[r2SCAN+rVV10] Ag(111)/Ti3Al(0001) junction: work of separation (WoS) = 3.18 J/m^2, shortest film–substrate distance = 2.80 Å, contact potential difference Φ(Ag) − Φ(Ti3Al) = 0.19 eV
[r2SCAN+rVV10] CoSi(111)/Sm(0001) junction: work of separation (WoS) = 3.96 J/m^2, shortest film–substrate distance = 2.76 Å, contact potential difference Φ(CoSi) − Φ(Sm) = 1.51 eV
[r2SCAN+rVV10] LaCu2(10-11)/Pt2Te3(0001) junction: work of separation (WoS) = 1.32 J/m^2, shortest film–substrate distance = 2.54 Å, contact potential difference Φ(LaCu2) − Φ(Pt2Te3) = -1.73 eV
[r2SCAN+rVV10] P-4m2 CdZnTe2(112) [zincblende (110)] on C2/m SrBi2O4(100): work of separation (WoS) = 0.32 J/m^2, shortest film–substrate distance = 2.32 Å, interfacial dipole shift = 1.32 eV
[r2SCAN+rVV10] Sn(100) on top of NaF(110) (remark: this method failed a lab check: a work of adhesion's change between two substrates): interfacial cleavage energy = 0.35 J/m^2, adhesion work (no more than twice the surface energy of the metal) = 0.35 J/m^2, contact angle θ = 114 degrees
[r2SCAN+rVV10] Fe2B(101)/Ba3P14(010) junction (remark: this method failed a lab check: work of separation): work of separation (WoS) = 2.06 J/m^2
[r2SCAN+rVV10] P6422 TaSi2(10-10) on Pm-3m VRh3(110): work of separation (WoS) = 5.67 J/m^2, shortest film–substrate distance = 2.39 Å, contact potential difference Φ(TaSi2) − Φ(VRh3) = -0.51 eV
[r2SCAN+rVV10] In(101) on top of Na2O(111) (remark: this method failed its lab check): interfacial cleavage energy = 0.57 J/m^2, adhesion work (no more than twice the surface energy of the metal) = 0.57 J/m^2, contact angle θ = 84 degrees
[r2SCAN+rVV10] SrPd5(11-21)/Si2N2O(110) junction (remark: this method failed a lab check: work of separation): work of separation (WoS) = 2.28 J/m^2
[r2SCAN+rVV10] bcc W(110)/Ca2Nb2O7(110) junction (remark: this method failed a lab check: work of separation): work of separation (WoS) = 1.09 J/m^2
[r2SCAN+rVV10] Ni(100)/ferroelectric orthorhombic ZrO2(100) junction (remark: this method failed a lab check: work of separation): work of separation (WoS) = 2.03 J/m^2
[r2SCAN+rVV10] I4/mmm Gd2BiO2(101) on Pm-3m ScAl3(110): work of separation (WoS) = 1.41 J/m^2, shortest film–substrate distance = 1.87 Å, contact potential difference Φ(Gd2BiO2) − Φ(ScAl3) = 0.46 eV